Simulation summary

Br4Cl2ReTl2 (C2/m) was studied in HSEsol (remark: not the ground state), where its calculated E_gap equals 2.20 eV.
A (0001) film of CoCu2Ni3 (about 12 Å thick) was studied in PBEsol, where its calculated E_gap equals 0.00 eV.
Within HSE12s, the (10-10) surface of Ti3Ni3Ge2Si (P-62m) (16.0 Å film) is found to have a calculated E_gap of 0.00 eV.
AuCu4 (I4/mmm) was studied in HSE06, where its calculated E_gap equals 0.00 eV.
Within HSEsol, the (11-20) surface plane of BeS2Zn (Cm) (5.4 Å film) is found to have a calculated E_gap of 3.38 eV.
Within PBEsol, La2PTe (R3m) is found to have a calculated E_gap of 0.00 eV.
The (110) surface plane of AlLaZn (C2/m) (3.9 Å film) was studied in HSE06, where its calculated E_gap equals 0.00 eV.
Ba3FeO6Sb2 (P-3m1) was studied in HSE06 (remark: not the ground state), where its calculated E_gap equals 0.00 eV.
The (11-20) surface plane of AsBaPd (P-6m2) (6.5 Å film) was studied in TM, where its calculated E_gap equals 0.00 eV.
The (11-20) surface plane of BaCuGeSr (R3m) (10.8 Å film) was studied in EV93, where its calculated E_gap equals 0.00 eV.
Within HSE06, the (100) surface plane of GdKNaO5Ta (P4/nmm) (11.3 Å film) is found to have a calculated E_gap of 4.01 eV.
A (001) film of Ge6NbTi2 (about 14 Å thick ({0001} on the underlying hexagonal axes), with Zr for the outermost Ti) was studied in HSE06, where its calculated E_gap equals 0.00 eV.